HSE run on Mg2NiO3 (Immm), under uniaxial strain of -1% in the [100] direction finished: maximum first-shell Mg–neighbour separation r_max = 2.100 Å, mean transverse normal strain = 0.214 %
HSEsol run on PdAg4Sn (C2/m) finished: mean density of states in a window of roughly ±0.2 eV centred on E_F = 0.248 states/eV per atom
BEEF-vdW run on HfSnO4 (I41/amd) finished: calculated minimum direct band gap = 2.493 eV
GGA-PBEsol run on ordered In0.8Al0.2P0.6As0.4 (R3m) finished: electron effective mass m* = 0.04 m_0
AM05 run on Sc2HfO5 (C2/c) finished: calculated bandgap energy = 4.05 eV
HSE run on ordered PtSn0.75Si0.25S (P1) finished: calculated bandgap energy = 1.12 eV
evGW0@PBEsol run on YTeBr (Pmmn) finished: calculated minimum direct band gap = 2.636 eV
r²SCAN run on BaLaTe2 (R-3m) finished: lowest optical-branch frequency at the BZ center (negative for an imaginary mode) = 82.97 cm-1
GGA-PBEsol run on ordered Mg0.75Hg0.25Te (P-43m) finished: S-wave velocity of the polycrystalline material = 1.575 km s⁻¹, elastic Debye temperature θ_D = 163.4 K
GGA-PBEsol run on PtNiCu2Al4 (Pmmm) finished: lowest optical-branch frequency at the BZ center (negative for an imaginary mode) = 71.40 cm-1, EPC constant λ = 0.340, conduction-electron mean free path at 300 K = 16.01 nm
RS-DDH run on ScAl2N3 (I-4m2), under uniaxial strain of -1.5% in the [100] direction finished: calculated minimum direct band gap = 3.823 eV
HSE run on MgAg2SnTe4 (I-4), under uniaxial strain of -1.2% in the [100] direction finished: calculated minimum direct band gap = 1.145 eV, energy difference ΔE with respect to the unstrained lattice = 0.366 meV per atom, σ_uniaxial (tensile > 0) = -0.282 GPa
AM05 run on MgPb2S2Se (Immm) finished: hole effective mass (harmonic mean over directions) = 0.233 m_0
r²SCAN run on Ag2Al3 (I4/mmm), in the unit cell of Ru2Al3 finished: out-of-plane (c-axis) ρλ product = 9.038 10⁻¹⁶ Ω m²
GGA-PBEsol run on ordered Ta0.25Nb0.75Cr2 (P-4m2) finished: polycrystalline longitudinal elastic wave velocity v_l = 6.202 km s⁻¹, S-wave velocity of the polycrystalline material = 2.820 km s⁻¹, elastic Debye temperature θ_D = 397.6 K
MACE-MPA-0+D3(BJ) (machine-learned potential) run on Al2Ga2SbAs3 (Pmm2), +1.5% biaxial strain in the (001) plane, other dimensions held (remark: without LO-TO splitting) finished: top zone-centre optical mode = 331 cm-1